Computed values

r2SCAN + harmonic transition-state theory gives an interfacial Ge dangling bond (O₂Ge back-bonds) at the Ge(001)/GeO2 interface, structural model 2 (1.1 Å into the amorphous GeO2 from interface 1, total charge +1, reaction: Ge-H + H on an anion → bare Ge + H2) (remark: one path at one site in one model; the bonds that change differ from those named; only H's modes are counted; no tunnelling; not checked against measurements) a KIE (kH/kD) of the forward reaction at 125 °C of 3.2, a KIE (kH/kD) of the forward reaction at 400 °C of 2.1, a reverse H/D kinetic isotope effect at 125 °C of 1.8 and a reverse H/D kinetic isotope effect at 400 °C of 1.8.
DFT-HSE06 gives Y on Ta's site in B-Ta2O5 [C2/c] (remark: a charge may not be stable) a free-to-bound emission linewidth at 300 K (electron capture in charge state -1) of 0.79 eV.
HSE06-D3(BJ)//r2SCAN+rVV10 with a ωB97M-V cluster correction gives the reaction GeH4(g) → GeH3* + H* (dissociative adsorption) at two bonded surface atoms (bare Ge and bare Ge) on otherwise H-covered Si(110) (1.25 nm² cell) (remark: r2SCAN+rVV10 missed its lab check on barriers) a ΔE‡ (from the adsorbed state) of 0.92 eV, a transition state energy with respect to the isolated reactants of 0.52 eV, an energy barrier of the reverse step of 2.49 eV and a ΔE‡_overall, largest rise from any state to a subsequent one of 0.92 eV.
DD-PBE0 predicts that a-InGaZnO (In:Ga:Zn = 2:3:1) with one O atom replaced by Cl (at an O site originally bonded to Ga at 1.87 Å, Ga at 2.04 Å, In at 2.26 Å, In at 2.41 Å) (remark: a learned potential made the glass; not checked against measurements; one site in one model; may include the glass's own relaxation) has a transition level ε(1-/1+) measured down from the CBM of -0.40 eV.
RPBE on r2SCAN geometries gives Ta-site Ru in amorphous Ni50Ta50 (mean over sites) (remark: the same calculation in r2SCAN missed its lab check; a learned potential made the glass; only 2 sites gave a value; sites were chosen for an easy hop of the host's atom) an activation energy of the vacancy hop relative to that of Ta itself (difference in barriers minus vacancy binding) of 0.93 eV.
ωB97M-V//ωB97X-D3(BJ) gives the gas-phase dissociation Zr(NHMe)4⁺ → Zr(NHMe)3⁺ + NHMe (remark: not checked against measurements) a 0 K dissociation energy of 2.05 eV.
harmonic transition-state theory on RPBE//rev-vdW-DF2 gives dissociation of adsorbed Al(C2H5)3I into Al(C2H5)3* and I* on Al-terminated Al3Ta(110) (remark: only an estimate, as no saddle converged) a 200 °C forward rate constant, log10(k/s⁻¹) of 9.9, a 300 °C forward rate constant, log10(k/s⁻¹) of 10.4, a 400 °C forward rate constant, log10(k/s⁻¹) of 10.8 and a 300 °C reverse rate constant per site at unit coverages, log10(k/s⁻¹) of 10.7.
DFT-r2SCAN gives the Mo vacancy at the top of the slip by 1/2[1-11] on (110) in Mo [Im-3m, no. 229] (remark: not checked against measurements) a ΔE_seg (site adjacent to the fault plane, nearest position, negative = segregation favored) of -0.801 eV.
harmonic transition-state theory on RPBE//rev-vdW-DF2 predicts that the reaction CH2CH* → CH2* + CH* on N-terminated ε-TaN(10-11) has a 200 °C forward rate constant, log10(k/s⁻¹) of 4.2, a 300 °C forward rate constant, log10(k/s⁻¹) of 5.9, a 400 °C forward rate constant, log10(k/s⁻¹) of 7.0 and a 300 °C reverse rate constant per site at unit coverages, log10(k/s⁻¹) of -1.8.
r2SCAN+rVV10 gives adsorbed SiH4 on a bare β-Si3N4 (10-10) surface (coverage 0.76 per nm², intact) (remark: at best metastable, as a reacted form is lower in r2SCAN+rVV10) a shortest adsorbate–surface H–Si distance of 1.76 angstrom and a largest Δd(Si-H) on adsorption of 0.080 angstrom.
rev-vdW-DF2 predicts that gaseous Ti(C15H28N3)(NMe2)3 (C15H28N3 has SMILES CN(C)C(=NC1CCCCC1)[N-]C1CCCCC1) (from the crystal with space group P21/c, 4 formula units per primitive cell) has a dipole moment of 2.99 D, a smallest harmonic vibrational wavenumber ν̃_min of 21 cm-1 and an average Ti–N bond length of 2.029 angstrom.
LAK on r2SCAN geometries gives an O atom (bonded to 2 Ga and 1 Zn; 2.57 Å from the defect) at an O vacancy (charge 0; the missing O was bonded to 2 Ga and 2 Zn; nearest metals Zn at 1.7 Å, Ga at 1.8 Å, Ga at 1.8 Å, Zn at 2.6 Å and Zn at 3.1 Å) in amorphous Ga-Zn oxide (Ga:Zn = 1:1) (remark: such values missed their lab check; a learned potential made the glass) a ¹⁷O C_Q of 5.58 MHz.
LDA on PBEsol geometries predicts that randomly placed P atoms on Si sites in CoSi2 [Fm-3m, no. 225] (2.9 per 100 lattice sites, or 4% of the Si sites) has a DOS at EF of 0.30 states/(eV atom).
r2SCAN-D4//ωB97X-D3(BJ) predicts that TiBr(g) + e⁻ → Ti⁻(g) + Br(g) (remark: not checked against measurements; includes a large, rough spin-orbit shift) has a thermochemical onset at 0 K of 3.70 eV.
DD-PBE0 on HSE06 geometries predicts that a vacancy of Ga next to interstitial H in zinc-blende GaAs [F-43m] (charge -1, spin 1/2, about Cs symmetry, nucleus: As with 4 Ga at 2.45 to 2.49 Å, 4.16 Å from the atom with the most spin, mean of 2 alike) (remark: probably depends on the cell's size) has a CQ(⁷⁵As) of 13.3 MHz and a site spin magnetisation (Voronoi-cell integration) of 0.039 electrons.
r2SCAN-D4/SMD//B3LYP-D4 predicts that the Si–N bond-breaking reaction between H3PO4 and Si(NH2)3-NHSiH3 (silicon nitride in the cluster approximation) under aqueous conditions (3 further explicit waters, etchant at 1 mol/L, associative path) (remark: this method missed its lab check; probably overstates the barrier, as another protonated group would leave first; ωB97M-V's Si-N barriers are far below those from measured etch rates) has a largest free energy barrier at 25 °C measured from the reactants or any preceding minimum of 43.2 kJ/mol and a log10 of the pseudo-first-order Eyring rate constant per bond in s⁻¹ at 25 °C and 1 mol/L etchant of 5.2.